Formula & System & Method & Remark & Result \\
\hline
In2O3 (Ia-3) with Nb on 6.25% of the In sites (1.9×10²¹ cm⁻³) & periodic array of neutral dopants, site beside 6 O, at the undoped r2SCAN lattice, site symmetry 2, no spin-orbit coupling & TASK on r²SCAN geometries & not checked against measurements; another form is close in energy, and other methods may prefer it & mean energy of the third-lowest majority-spin Nb d level in the conduction band (above the valence band edge) 5.40 eV; bottom of the third-lowest majority-spin Nb d level in the conduction band (above the valence band edge) 4.99 eV; top of the third-lowest majority-spin Nb d level in the conduction band (above the valence band edge) 5.82 eV; filling of the third-lowest majority-spin Nb d level in the conduction band 0.0 %; share on Nb of the third-lowest majority-spin Nb d level in the conduction band 52 % \\
AlCl3 adsorbed on amorphous SiO2 with 4.1 F per nm² & coverage 0.69 per nm², intact & RPA+rSE@PBEsol//r²SCAN+rVV10 & not checked against measurements; one small patch, and a learned potential made the glass; counts from the monomer, though the vapour can be largely dimers; the surface is metastable, as it has a lower form & E$_{ads}$ (negative for stable adsorption) -0.82 eV \\
Ru(0001)-(2×2) with 0.25 ML of O in hcp sites & Si atom (in SiH; bonded to H, and to O and 3 Ru of the surface; one of 2 alike) of reacted Si2H6 (split into 2 × SiH2 (on O and Ru) and 2 × H (on Ru)), surface coverage 0.99 nm⁻² & RPBE ΔSCF on r²SCAN+rVV10 geometries & its lab check passed, but had no case like this; other products may be lower & Si 2p3/2 core-electron binding energy (CEBE) from E$_{F}$ on a scale anchored to one measured line 100.69 eV \\
third transition state in the aqueous cleavage of the Si-Ge bond of Si(OSiH3)(GeH3)2-GeH3 (a cluster model of SiGe under its native oxide) by F⁻ & 3 further explicit waters, etchant at 1 mol/L, associative path; at this point: Si-O forms and H transfer & ωB97M-V/SMD//B3LYP-D4 & - & IAO net charge q(Si) of the central atom 1.18 e; IAO partial charge of the leaving germanium atom -0.16 e; WBI(Si–O, forming) 0.41 \\